Within PET-MAD-S 1.6+D3(BJ) (machine-learned potential), HfPtS4 (C2/m) (remark: without LO-TO splitting) is found to have a highest zone-center phonon frequency of 344 cm⁻¹. CrFeSi2Y (I-4m2) was studied in DFT-PBEsol (remark: without LO-TO splitting), where its highest zone-center phonon frequency equals 425 cm⁻¹. AlRh3Zn2 (Cmmm) was studied in DFT-PBEsol (remark: without LO-TO splitting), where its highest zone-center phonon frequency equals 330 cm⁻¹. Within DFT-PBEsol, AgPt8 (P-31m) (remark: without LO-TO splitting) is found to have a highest zone-center phonon frequency of 193 cm⁻¹.